MnFeNi₂ [Imm2, #44] by PET-OMat-S (machine-learned potential) => shear modulus (Hill average) 92.89 GPa, Young's modulus (Hill average) 182.9 GPa, Poisson's ratio (Hill average) -0.015, longitudinal speed of sound in a polycrystal 4.617 km/s, transverse speed of sound in a polycrystal 3.289 km/s, elastic Debye temperature 476.4 K
Si3Ge [P-4m2] by GGA-PBE => shear modulus (Hill average) 59.56 GPa, Young's modulus (Hill average) 143.8 GPa, elastic constant C11 169.3 GPa, elastic constant C12 25.13 GPa, elastic constant C13 51.28 GPa
In2GaTlSb4 [Pm] by PET-OMat-S (machine-learned potential) => shear modulus (Hill average) 17.59 GPa, Young's modulus (Hill average) 45.54 GPa
Hf₂ZrNbO₈ [Amm2, #38] by SevenNet-l3i5 (machine-learned potential) => shear modulus (Hill average) 43.76 GPa, Young's modulus (Hill average) 120.8 GPa, Poisson's ratio (Hill average) 0.380, longitudinal speed of sound in a polycrystal 5.268 km/s, transverse speed of sound in a polycrystal 2.320 km/s, elastic Debye temperature 346.6 K
Hf₄CN₂ [Cmme, #67] by PET-OMat-S (machine-learned potential) => shear modulus (Hill average) 127.9 GPa, Young's modulus (Hill average) 319.8 GPa, highest zone-centre vibration of the computed cell 629.9 cm⁻¹, energy relative to the I-4m2 order 7.357 meV/atom
Zr3Sn3N8 [R-3m] by PET-OMat-S (machine-learned potential) => shear modulus (Hill average) 83.22 GPa, Young's modulus (Hill average) 214.9 GPa, elastic constant C11 292.2 GPa, elastic constant C12 121.0 GPa, elastic constant C13 105.7 GPa, elastic constant C33 295.1 GPa
rock-salt gallium monoarsenide [Fm3̄m, #225] by MACE-MPA-0 (machine-learned potential) => shear modulus (Hill average) 35.41 GPa, Young's modulus (Hill average) 91.70 GPa, elastic constant C11 156.1 GPa, elastic constant C12 33.62 GPa, elastic constant C44 24.14 GPa, Poisson's ratio (Hill average) 0.295 [expt.: GaAs (F-43m): Young's modulus = 116 GPa, Poisson's ratio = 0.25; GaAs (zincblende, F-43m): shear modulus = 48.8 GPa (isotropic polycrystal average)]
ordered K₀.₄Na₀.₆Br [I4/mmm, #139] by GGA-PBEsol => shear modulus (Hill average) 9.71 GPa, Young's modulus (Hill average) 24.67 GPa, elastic constant C11 29.35 GPa, elastic constant C12 16.81 GPa, elastic constant C13 6.80 GPa
MgCd₂S₂Se [P3m1, #156] by SevenNet-l3i5 (machine-learned potential) => shear modulus (Hill average) 15.99 GPa, Young's modulus (Hill average) 43.25 GPa, elastic constant C11 74.44 GPa, elastic constant C12 37.91 GPa, elastic constant C13 33.45 GPa, elastic constant C33 79.92 GPa
RbBiO₂ [R3̄m, #166] by MACE-MPA-0 (machine-learned potential) => shear modulus (Hill average) 34.42 GPa, Young's modulus (Hill average) 87.69 GPa, elastic constant C11 120.7 GPa, elastic constant C12 42.37 GPa, elastic constant C13 36.49 GPa, elastic constant C33 110.4 GPa
TaRuO4 [Cmmm] by PET-OMat-S (machine-learned potential) => shear modulus (Hill average) 74.18 GPa, Young's modulus (Hill average) 199.5 GPa, Poisson's ratio (Hill average) 0.345, longitudinal speed of sound in a polycrystal 6.136 km/s, transverse speed of sound in a polycrystal 2.985 km/s, elastic Debye temperature 442.3 K
Hf₂P₂S [P3̄m1, #164] by GGA-PBE => shear modulus (Hill average) 27.96 GPa, Young's modulus (Hill average) 72.84 GPa, elastic constant C11 77.59 GPa, elastic constant C12 42.07 GPa, elastic constant C13 47.07 GPa, elastic constant C33 154.4 GPa
ScAlO3 [Imma] by MACE-MPA-0 (machine-learned potential) => shear modulus (Hill average) 88.66 GPa, Young's modulus (Hill average) 228.9 GPa, energy relative to the I4/mcm structure -120.7 meV/atom, Poisson's ratio (Hill average) 0.291, longitudinal speed of sound in a polycrystal 8.576 km/s, transverse speed of sound in a polycrystal 4.655 km/s [expt.: ScAlO3 (Pnma): transverse speed of sound = 4.86 km/s (polycrystal, bulk density 4.15 g/cm3); ScAlO3 (perovskite, Pnma): shear modulus = 140 GPa (isotropic aggregate), longitudinal speed of sound = 10.08 km/s (isotropic aggregate value)]
NbMo [Cmmm] by PET-MAD-S 1.6 (machine-learned potential) => shear modulus (Hill average) 56.14 GPa, Young's modulus (Hill average) 149.2 GPa, Poisson's ratio (Hill average) 0.329, longitudinal speed of sound in a polycrystal 4.857 km/s, transverse speed of sound in a polycrystal 2.454 km/s, elastic Debye temperature 319.7 K [expt.: Nb0.5Mo0.5 (alloy, bcc, Im-3m): Debye temperature = 380 K (calorimetric)]
AgNiAsI [R3m, #160] by PET-OMat-S (machine-learned potential) => shear modulus (Hill average) 13.28 GPa, Young's modulus (Hill average) 36.92 GPa, elastic constant C11 76.10 GPa, elastic constant C12 36.21 GPa, elastic constant C13 45.70 GPa, elastic constant C33 105.3 GPa
ordered Si₀.₂₅Ge₁.₇₅Mo [Pm, #6] by PET-OMAD-S (machine-learned potential) => shear modulus (Hill average) 108.8 GPa, Young's modulus (Hill average) 269.0 GPa, Poisson's ratio (Hill average) 0.236, longitudinal speed of sound in a polycrystal 6.138 km/s, transverse speed of sound in a polycrystal 3.609 km/s, elastic Debye temperature 480.3 K